According to r2SCAN+SOC, B_C (site 1 of 3) in C3 Ge2 Si3 [Pm] (on 1 of 12 sublattice sites) has an electronic density of states near the Fermi level (within about 0.4 eV) of 0.095 states/eV per atom.

According to r2SCAN+D3(BJ)-ATM, Mo13 Ta3 [Pm3̄m] (remark: doubtful) has an electronic density of states near the Fermi level (within about 0.4 eV) of 0.436 states/eV per atom.

At the PBEsol level, Eu_Ba in Ba1 Si2 [P6/mmm] (on 1 of 12 sublattice sites) shows an electronic density of states near the Fermi level (within about 0.4 eV) of 0.589 states/eV per atom, a spin polarization ratio near the Fermi energy of 11.05 %, a total spin moment m_s of the cell of 6.778 Bohr magnetons and a maximum spin magnetic moment on a single atom of 6.796 Bohr magnetons.

According to r2SCAN+rVV10, Va_V× in Ni6 Si1 V1 [P4/mmm] (supercell size: 32 atoms) has an electronic density of states near the Fermi level (within about 0.4 eV) of 0.760 states/eV per atom.

According to PBEsol, Mo3 Rh1 [Pm3̄n] has an electronic density of states near the Fermi level (within about 0.4 eV) of 1.157 states/eV per atom, an arithmetic mean of the Voigt and Reuss shear moduli of 107.3 GPa, a VRH-averaged elastic modulus E of 286.2 GPa, a C11 of 519.7 GPa, a C12 of 170.3 GPa and a C44 of 76.60 GPa.

At the BEEF-vdW level, Ti2IrRhCo2Al2 [P-4m2] shows an electronic density of states near the Fermi level (within about 0.4 eV) of 0.506 states/eV per atom, a spin polarization ratio near the Fermi energy of 48.23 % and a maximum spin magnetic moment on a single atom of 0.978 Bohr magnetons.

At the PBEsol level, Cu2 Pd7 [P3̄1m] shows an electronic density of states near the Fermi level (within about 0.4 eV) of 1.339 states/eV per atom, an arithmetic mean of the Voigt and Reuss shear moduli of 59.88 GPa, a VRH-averaged elastic modulus E of 163.1 GPa, a C11 of 300.6 GPa, a C12 of 154.4 GPa and a C13 of 136.3 GPa.

According to PBEsol, Ti substituting for Hf (12-fold site) in Hf3Ni7 [P-1] (8.33% Ti) has an electronic density of states near the Fermi level (within about 0.4 eV) of 0.685 states/eV per atom.

At the r²SCAN level, Ca_Zn× in Ca2 Pt4 Si3 Zn1 [P4̄m2] (supercell size: 40 atoms) shows an electronic density of states near the Fermi level (within about 0.4 eV) of 0.475 states/eV per atom.

According to HSE06, Ca_Sn in cubic Nb₃Sn (on 1 of 8 sublattice sites) has an electronic density of states near the Fermi level (within about 0.4 eV) of 0.821 states/eV per atom.

At the r2SCAN+D3(BJ)-ATM level, Ca2 Ru1 Zn3 [R3̄m] shows an electronic density of states near the Fermi level (within about 0.4 eV) of 0.469 states/eV per atom.

According to r2SCAN+SOC, Al4 Ir7 Ru1 Ti4 [I4₁/amd] (pair in the far arrangement) has an electronic density of states near the Fermi level (within about 0.4 eV) of 0.290 states/eV per atom.

According to r2SCAN+rVV10, Ge3 S3 Sc2 Te3 [R3m] has an electronic density of states near the Fermi level (within about 0.4 eV) of 0.221 states/eV per atom.

According to PBEsol, Ni_V in cubic V₃Si (on 1 of 24 sublattice sites) has an electronic density of states near the Fermi level (within about 0.4 eV) of 1.060 states/eV per atom.

At the r²SCAN level, Vac_Si× in Ga3 Ni1 Si2 Y3 [P31m] (supercell size: 27 atoms) shows an electronic density of states near the Fermi level (within about 0.4 eV) of 0.406 states/eV per atom.

At the SG4 level, Al_Cu in hcp Cu [P6₃/mmc] (biaxial ε_∥ = +1.5% on (0001), doping level 1/36) (remark: doubtful) shows an electronic density of states near the Fermi level (within about 0.4 eV) of 0.336 states/eV per atom.

At the r2SCAN+D3(BJ) level, a neutral S vacancy (site 2 of 3) in TaSnS3Se [P3m1] (24-atom cell) (remark: doubtful) shows an electronic density of states near the Fermi level (within about 0.4 eV) of 0.294 states/eV per atom.

At the r2SCAN+rVV10 level, As4 La2 Mn1 Pt3 [P4̄m2] (remark: not the ground state) shows an electronic density of states near the Fermi level (within about 0.4 eV) of 0.340 states/eV per atom, a spin polarization ratio near the Fermi energy of -11.85 % and a maximum spin magnetic moment on a single atom of 4.054 Bohr magnetons.

According to BEEF-vdW, Si4C [Imm2] has an electronic density of states near the Fermi level (within about 0.4 eV) of 0.059 states/eV per atom.

According to LDA, Pt1 Sn2 Ti6 [P6̄2m] has an electronic density of states near the Fermi level (within about 0.4 eV) of 1.114 states/eV per atom.

At the PBEsol level, Vac_Ca× (site 2 of 4) in Ca6 Pt1 Rh1 [Amm2] (supercell size: 24 atoms) shows an electronic density of states near the Fermi level (within about 0.4 eV) of 0.570 states/eV per atom.

At the r²SCAN level, S_Sb in N2 Sb1 U2 [P3̄m1] (on 1 of 6 sublattice sites) shows an electronic density of states near the Fermi level (within about 0.4 eV) of 0.790 states/eV per atom, a spin polarization ratio near the Fermi energy of 86.45 %, a total spin moment m_s of the cell of 19.64 Bohr magnetons and a maximum spin magnetic moment on a single atom of 1.450 Bohr magnetons.

According to HSE06, Ge4 Mo3 Zr2 [P2₁/c] has an electronic density of states near the Fermi level (within about 0.4 eV) of 0.507 states/eV per atom.

According to vdW-DF3-opt2, Vac_Ta× (next to 3 C and 3 N) in C1 N1 Ta2 [P3̄m1] (supercell size: 32 atoms) has an electronic density of states near the Fermi level (within about 0.4 eV) of 0.435 states/eV per atom.

According to PBEsol, PtAgBi6 [R-3] (remark: doubtful) has an electronic density of states near the Fermi level (within about 0.4 eV) of 0.467 states/eV per atom.

At the PBEsol level, Zr_Mo in B1 Mo1 [C2/c] (on 1 of 14 sublattice sites) shows an electronic density of states near the Fermi level (within about 0.4 eV) of 0.420 states/eV per atom.

According to optPBE-vdW, Se10 Sn4 Ta1 [P3̄m1] has an electronic density of states near the Fermi level (within about 0.4 eV) of 0.206 states/eV per atom.

At the PBEsol level, Ag_Pd (next to 8 Au and 4 Pd) in Au4 Bi1 Pd3 [I4/mmm] (on 1 of 15 sublattice sites) shows an electronic density of states near the Fermi level (within about 0.4 eV) of 0.439 states/eV per atom.

At the r2SCAN+SOC level, As1 Ge2 Ni9 [P4/mmm] (remark: doubtful: the average over energy may be far from the value at the Fermi level itself, and can even change the other way) shows an electronic density of states near the Fermi level (within about 0.4 eV) of 0.642 states/eV per atom.

According to PBEsol, Mg_Nb in Al1 Nb1 Ru2 [Fm3̄m] (on 1 of 8 sublattice sites) has an electronic density of states near the Fermi level (within about 0.4 eV) of 0.432 states/eV per atom.

At the r²SCAN level, a neutral Al-on-Ag antisite in Co2AgAl2 [R3m] (35-atom cell) shows an electronic density of states near the Fermi level (within about 0.4 eV) of 0.526 states/eV per atom, a spin polarization ratio near the Fermi energy of -37.88 %, a total spin moment m_s of the cell of 20.14 Bohr magnetons and a maximum spin magnetic moment on a single atom of 1.699 Bohr magnetons.

At the LDA level, PdRu6 [C2/m] shows an electronic density of states near the Fermi level (within about 0.4 eV) of 1.106 states/eV per atom.